DFT results

1. L12 Au3Pt: DFT (r2SCAN) volume 16.9 Å³ per atom
2. Al8Co2Fe [Immm], neutral missing cobalt atom (VCo), 33 atoms per supercell: DFT (r2SCAN) (remark: not the ground state) mean outward shift of the defect site's first shell of neighbours 0.023 Å, largest shift of a host atom 0.071 Å